Calculated properties

| compound | system | theory | remark | isotropic ²⁹Si hyperfine parameter A_iso [MHz] | ²⁹Si dipolar hyperfine coupling T (A∥ = a_iso + 2T) [MHz] |
|---|---|---|---|---|---|
| diamond cubic elemental silicon | Ge_{Si}–H_{i} center, charge 0, spin 1/2, about C3v symmetry, nucleus: Si with 4 Si at 2.34 to 2.36 Å, 5.66 Å from the atom with the most spin, mean of 3 alike | PBEsol on HSE06 geometries | this charge is never the stable one; probably depends on the cell's size; the isotropic part lacks core polarization | -28.2 | -0.75 |